DFT results

Q: What does r²SCAN give for brittle cleavage along a (0001) sheet of Zn solutes occupying Ru lattice sites in Ru (space group P6_3/mmc) (1 Zn per 4 primitive in-plane unit cells (planar density 3.95 × 10¹⁴ cm⁻²), electrically neutral cell, fracture plane between layers initially 2.13 Å apart) (remark: r2SCAN probably overstates the clean faces' magnetism)?
A: The maximum local magnetic moment at large rigid separation is 0.48 μ_B.